Computed values

r2SCAN predicts that Hg7K2 (P-3m1) has an occupation n_3p per K atom of 6.0, a centroid of the occupied K 3p PDOS (E_F = 0) of -15.38 eV, an occupation n_5d per Hg atom of 10 and a centroid of the occupied Hg 5d PDOS (E_F = 0) of -7.43 eV. r²SCAN+rVV10 gives K3Bi2NpS6 (C2/m) an occupation n_5f per Np atom of 4.2, a neptunium 5f band centre (filled states only, valence band top at zero) of -0.32 eV, an occupation n_3p per S atom of 4.9 and a sulfur 3p band centre (filled states only, valence band top at zero) of -3.03 eV. r²SCAN+rVV10 predicts that OTe2Y2 (C2/m) has an occupation n_5p per Te atom of 4.6 and a tellurium 5p band centre (filled states only, valence band top at zero) of -2.29 eV. r²SCAN+U gives h-BLiMnO3 an occupation n_3d per Mn atom of 5.2, a manganese 3d band centre (filled states only, valence band top at zero) of -2.50 eV, an occupation n_2p per B atom of 1.1, a boron 2p band centre (filled states only, valence band top at zero) of -5.73 eV, an occupation n_2p per O atom of 5.1 and an oxygen 2p band centre (filled states only, valence band top at zero) of -4.07 eV. r²SCAN+rVV10 predicts that C10H10N2O4 (P2_1/c) has an occupation n_2p per N atom of 3.4 and a nitrogen 2p band centre (filled states only, valence band top at zero) of -2.23 eV. r2SCAN gives B4Cr3Si (Pmmm) an occupation n_3d per Cr atom of 5.3, a centroid of the occupied Cr 3d PDOS (E_F = 0) of -2.86 eV, an occupation n_3p per Si atom of 2.6, a centroid of the occupied Si 3p PDOS (E_F = 0) of -5.65 eV, an occupation n_2p per B atom of 2.6 and a centroid of the occupied B 2p PDOS (E_F = 0) of -6.27 eV. r²SCAN+rVV10 gives CsBeAs (C2/m) an occupation n_5p per Cs atom of 5.9, a cesium 5p band centre (filled states only, valence band top at zero) of -9.26 eV, an occupation n_4s per As atom of 1.4, an arsenic 4s band centre (filled states only, valence band top at zero) of -9.86 eV, an occupation n_4p per As atom of 4.0 and an arsenic 4p band centre (filled states only, valence band top at zero) of -1.86 eV. r2SCAN predicts that AgCuRuF6 (P42nm) has an occupation n_2p per F atom of 5.6 and a fluorine 2p band centre (filled states only, valence band top at zero) of -5.80 eV. r2SCAN predicts that Mn2FeRh (I-4m2) has an occupation n_3d per Mn atom of 5.6, a centroid of the occupied Mn 3d PDOS (E_F = 0) of -3.16 eV, an occupation n_3d per Fe atom of 6.6, a centroid of the occupied Fe 3d PDOS (E_F = 0) of -3.12 eV, an occupation n_4d per Rh atom of 8.5 and a centroid of the occupied Rh 4d PDOS (E_F = 0) of -2.87 eV. r2SCAN predicts that Ag2Al2Ga4Mg3 (P-3m1) has an occupation n_4d per Ag atom of 9.7, a centroid of the occupied Ag 4d PDOS (E_F = 0) of -5.89 eV, an occupation n_4s per Ga atom of 1.4, a centroid of the occupied Ga 4s PDOS (E_F = 0) of -6.70 eV, an occupation n_4p per Ga atom of 2.9 and a centroid of the occupied Ga 4p PDOS (E_F = 0) of -3.09 eV. r2SCAN gives CaSO3 (P21/c) an occupation n_3p per S atom of 2.1, a sulfur 3p band centre (filled states only, valence band top at zero) of -5.45 eV, an occupation n_2p per O atom of 5.0 and an oxygen 2p band centre (filled states only, valence band top at zero) of -3.60 eV. r²SCAN+rVV10 gives AgAu2GaTe4 (I-42m) an occupation n_4p per Ga atom of 1.9, an occupation n_5s per Te atom of 1.8, a centroid of the occupied Te 5s PDOS (E_F = 0) of -11.54 eV, an occupation n_5p per Te atom of 4.4 and a centroid of the occupied Te 5p PDOS (E_F = 0) of -3.00 eV. r2SCAN predicts that BrN3Nd6S4 (Pnma) has an occupation n_4p per Br atom of 5.4 and a bromine 4p band centre (filled states only, valence band top at zero) of -3.41 eV. r²SCAN+rVV10 gives AuBaLaSe3 (Cmcm) an occupation n_5p per Ba atom of 6.0, a barium 5p band centre (filled states only, valence band top at zero) of -12.88 eV, an occupation n_5d per La atom of 1.9, an occupation n_4f per La atom of 0.2, a lanthanum 4f band centre (filled states only, valence band top at zero) of -1.26 eV and an occupation n_5d per Au atom of 9.7. r²SCAN+U predicts that KO8PuV2 (C2/m) has an occupation n_3d per V atom of 2.9, a vanadium 3d band centre (filled states only, valence band top at zero) of -3.11 eV, an occupation n_2p per O atom of 4.7 and an oxygen 2p band centre (filled states only, valence band top at zero) of -2.20 eV. r2SCAN predicts that Ge2Ni6Si (P-62m) has an occupation n_3d per Ni atom of 8.9, a centroid of the occupied Ni 3d PDOS (E_F = 0) of -2.06 eV, an occupation n_4s per Ge atom of 1.5, a centroid of the occupied Ge 4s PDOS (E_F = 0) of -9.74 eV, an occupation n_4p per Ge atom of 3.1 and a centroid of the occupied Ge 4p PDOS (E_F = 0) of -4.39 eV. r2SCAN gives Bi2O3 (Fdd2) an occupation n_6s per Bi atom of 1.8, a bismuth 6s band centre (filled states only, valence band top at zero) of -8.87 eV, an occupation n_6p per Bi atom of 1.4, a bismuth 6p band centre (filled states only, valence band top at zero) of -3.94 eV, an occupation n_2p per O atom of 5.0 and an oxygen 2p band centre (filled states only, valence band top at zero) of -2.88 eV. r²SCAN+rVV10 gives P2S9Te2 (Cc) an occupation n_3p per P atom of 2.8, an occupation n_5s per Te atom of 1.9, a tellurium 5s band centre (filled states only, valence band top at zero) of -11.57 eV, an occupation n_5p per Te atom of 3.1, an occupation n_3p per S atom of 4.5 and a sulfur 3p band centre (filled states only, valence band top at zero) of -2.50 eV. r²SCAN+rVV10 gives Cs3Te3Ti (C2/m) an occupation n_5p per Cs atom of 6.0, a cesium 5p band centre (filled states only, valence band top at zero) of -9.65 eV, an occupation n_3d per Ti atom of 2.8, a titanium 3d band centre (filled states only, valence band top at zero) of -1.74 eV, an occupation n_5s per Te atom of 1.8 and a tellurium 5s band centre (filled states only, valence band top at zero) of -10.91 eV. r2SCAN gives Ag2GaZn9 (P4/mmm) an occupation n_4p per Ga atom of 3.4 and a centroid of the occupied Ga 4p PDOS (E_F = 0) of -4.15 eV. r2SCAN gives GaIrMnNi (I-4m2) an occupation n_3d per Mn atom of 5.6, a centroid of the occupied Mn 3d PDOS (E_F = 0) of -3.16 eV, an occupation n_3d per Ni atom of 8.9, a centroid of the occupied Ni 3d PDOS (E_F = 0) of -1.94 eV, an occupation n_5d per Ir atom of 8.2 and a centroid of the occupied Ir 5d PDOS (E_F = 0) of -3.31 eV. r²SCAN+U gives F3Li3NiO (P4/mmm) an occupation n_3d per Ni atom of 8.2, a nickel 3d band centre (filled states only, valence band top at zero) of -2.95 eV, an occupation n_2p per O atom of 5.3, an oxygen 2p band centre (filled states only, valence band top at zero) of -2.81 eV, an occupation n_2p per F atom of 5.8 and a fluorine 2p band centre (filled states only, valence band top at zero) of -5.10 eV. r²SCAN+U gives B5GdNiO10 (P2_1/c) an occupation n_5d per Gd atom of 1.1, a gadolinium 5d band centre (filled states only, valence band top at zero) of -3.10 eV, an occupation n_4f per Gd atom of 7.1, a gadolinium 4f band centre (filled states only, valence band top at zero) of -2.44 eV, an occupation n_3d per Ni atom of 8.2 and a nickel 3d band centre (filled states only, valence band top at zero) of -2.44 eV. r2SCAN gives AlErGe (Cmcm) an occupation n_5d per Er atom of 2.2, a centroid of the occupied Er 5d PDOS (E_F = 0) of -2.54 eV, an occupation n_3p per Al atom of 2.0, a centroid of the occupied Al 3p PDOS (E_F = 0) of -4.08 eV, an occupation n_4s per Ge atom of 1.3 and a centroid of the occupied Ge 4s PDOS (E_F = 0) of -8.86 eV. r2SCAN predicts that CaNi5P3 (Cmcm) has an occupation n_3d per Ni atom of 8.9, a centroid of the occupied Ni 3d PDOS (E_F = 0) of -2.53 eV, an occupation n_3p per P atom of 4.0 and a centroid of the occupied P 3p PDOS (E_F = 0) of -5.15 eV. r2SCAN predicts that CoMnTa (Imma) has an occupation n_5d per Ta atom of 4.1, a centroid of the occupied Ta 5d PDOS (E_F = 0) of -2.70 eV, an occupation n_3d per Mn atom of 5.8, a centroid of the occupied Mn 3d PDOS (E_F = 0) of -2.59 eV, an occupation n_3d per Co atom of 7.8 and a centroid of the occupied Co 3d PDOS (E_F = 0) of -2.69 eV. r2SCAN gives Na2S5 (Pnma) an occupation n_3p per S atom of 4.3 and a sulfur 3p band centre (filled states only, valence band top at zero) of -3.26 eV. r²SCAN+U gives GaO3Pu (Pnma) an occupation n_5f per Pu atom of 5.2, a plutonium 5f band centre (filled states only, valence band top at zero) of -1.06 eV, an occupation n_2p per O atom of 4.9 and an oxygen 2p band centre (filled states only, valence band top at zero) of -4.45 eV. r2SCAN gives AuIrSn2 (P-3m1) an occupation n_5p per Sn atom of 2.6 and a centroid of the occupied Sn 5p PDOS (E_F = 0) of -3.70 eV. r²SCAN+rVV10 gives CeGeNa2Se4 (P2/m) an occupation n_5d per Ce atom of 2.2, an occupation n_4f per Ce atom of 1.0, a cerium 4f band centre (filled states only, valence band top at zero) of -1.14 eV, an occupation n_4s per Ge atom of 1.9, a germanium 4s band centre (filled states only, valence band top at zero) of -6.25 eV and an occupation n_4p per Ge atom of 1.8. r²SCAN+rVV10 predicts that NaPaSe4Tl2 (P2/m) has an occupation n_4p per Se atom of 4.5 and a selenium 4p band centre (filled states only, valence band top at zero) of -2.10 eV. r²SCAN+rVV10 predicts that Br11Pa (P-1) has an occupation n_6d per Pa atom of 2.6, an occupation n_5f per Pa atom of 1.6, a protactinium 5f band centre (filled states only, valence band top at zero) of -1.06 eV, an occupation n_4p per Br atom of 5.0 and a bromine 4p band centre (filled states only, valence band top at zero) of -1.69 eV.